{"formula": "Mg2GeO4 (110) with a TaSi2 (10-10) overlayer", "xc": "r2SCAN+rVV10", "closest atomic contact across the interface [Å]": 1.68, "interface dipole potential step ΔV [eV]": -0.85}
{"formula": "Ir on CdTe(001)", "xc": "DFT-r2SCAN", "γ_int [J/m^2]": 1.48}
{"formula": "HfSn contact to AlN (0001)", "xc": "r2SCAN with HSE06 band edges", "remark": "this method failed its lab check", "Schottky barrier height for electrons [eV]": 2.07, "Schottky barrier height for holes [eV]": 3.54}
{"formula": "CoMo on amorphous ZrO2", "xc": "DFT-r2SCAN", "remark": "a learned potential made the glass; this method failed a lab check: effective work function on HfO₂", "eWF [eV]": 4.124}